{"compound": "Ce2Cs3Te6Tl", "space_group": "No. 12", "method": "r²SCAN+rVV10", "5p orbital population per Cs atom (occupied states)": 6.0, "occupied Cs 5p band center relative to the valence band maximum [eV]": -8.60, "6s orbital population per Tl atom (occupied states)": 1.9, "occupied Tl 6s band center relative to the valence band maximum [eV]": -4.06, "6p orbital population per Tl atom (occupied states)": 1.2, "5d orbital population per Ce atom (occupied states)": 2.1}
{"compound": "IrSb2", "space_group": "P21/c", "method": "r2SCAN meta-GGA", "effective mass of electrons [m_e]": 0.75}
{"compound": "Ti2Rh5Au", "space_group": "Pbam", "method": "r2SCAN meta-GGA", "principal EFG component Vzz at the Ti site [×10²¹ V/m²]": -0.15, "EFG asymmetry (Ti)": 0.19, "absolute value of eQV_zz/h at the titanium nucleus [MHz]": 0.906, "highest-frequency Ti NQR line [MHz]": 0.193}
{"compound": "MgPd4Sb2", "space_group": "No. 123", "method": "r2SCAN meta-GGA", "Pd–Sb nearest-neighbor distance [Å]": 2.74, "Mg–Pd nearest-neighbor distance [Å]": 2.75}
{"compound": "CMo2", "space_group": "No. 166", "method": "r2SCAN meta-GGA", "Mo 4d projected DOS at the Fermi level (states/eV per Mo atom)": 0.67, "C 2p projected DOS at the Fermi level (states/eV per C atom)": 0.095}
{"compound": "HfMnRuTi", "space_group": "No. 216", "method": "r2SCAN meta-GGA", "spontaneous magnetization [T]": 0.13, "spin polarization at the Fermi level [%]": -75}
{"compound": "NbO6TiY", "space_group": "No. 163", "method": "r2SCAN meta-GGA", "ΔEf [eV atom⁻¹]": -3.37}
{"compound": "AgF5Tl", "space_group": "No. 71", "method": "r2SCAN meta-GGA", "energy above hull (E_hull) [meV per atom]": 103, "cohesive energy [eV atom⁻¹]": 2.95, "density [g/cm³]": 5.62, "spin-orbit-corrected formation energy per atom [eV atom⁻¹]": -1.595}